DFT results

crystal	case	theory	remark	mean length of the stretching bonds [Å]
alpha-cristobalite SiO2 (101) surface carrying 4.9 × 10¹⁴ single silanols/cm²	band of the Si-O stretch of OH bonded to Al and Si (one mode per cell) at the reacting site after the step O-SiMe3* + AlMe3 → O-AlMe2* + SiMe4 (earlier: SiMe3(NMe2) binds at O-H and loses NMe2 as HNMe2), in-plane cell area of 1.6 nm²	rev-vdW-DF2	the product may have lower forms	1.697